Simulation summary

With PET-OMat-S (machine-learned potential), we obtain for Ag4SiGeS2Te4 (space group Cm, #8) ((1,1) superlattice) a Hill shear modulus of 9.69 GPa, an E_Hill of 26.83 GPa, a highest zone-center phonon frequency of the computed cell of 413.8 1/cm, a VRH Poisson's ratio of 0.385, a longitudinal acoustic velocity (polycrystalline average) of 3.083 km/s and an aggregate shear-wave velocity VS of 1.335 km/s.